First-principles data

[DFT (r2SCAN)] Rh2CoAl3 [P4/mmm]: formation energy = -0.96 eV per atom
[DFT-PBEsol] LaMg6In2 [P4/mmm]: formation energy = -0.19 eV per atom
[WC] ZrPdNiSi2 [I-4m2] (remark: doubtful: it includes the strain energy of another functional's geometry): formation energy = -0.83 eV per atom
[PET-OMAD-S (machine-learned potential)] TaNbPt3 [Cmcm]: formation energy = -0.62 eV per atom
[PET-MAD-S 1.6 (machine-learned potential)] Rb2LiAlF6 [P-3m1]: formation energy = -3.47 eV per atom
[DFT-PBEsol] Ni4InSb [C2/m]: formation energy = -0.05 eV per atom
[HSE06+D3(BJ)] Nb2O2I3Br [P1]: formation energy = -1.64 eV per atom
[r²SCAN+SOC] HfWSi2C4 [P3m1]: formation energy = 0.02 eV per atom